| formula | symmetry | case | method | remark | substitution energy E_sub [eV] |
|---|---|---|---|---|---|
| IrNi2 | I4/mmm, no. 139 | substitutional Cu impurity at the Ni site (CuNi), 1 in 18 | optB86b-vdW | doubtful: it includes the strain energy of another functional's geometry | 0.21 |
| hexagonal gallium(II) sulfide | - | substitutional B impurity at the Ga site (BGa), 1 in 16 | MACE-MPA-0+D3(BJ) (machine-learned potential) | - | 1.73 |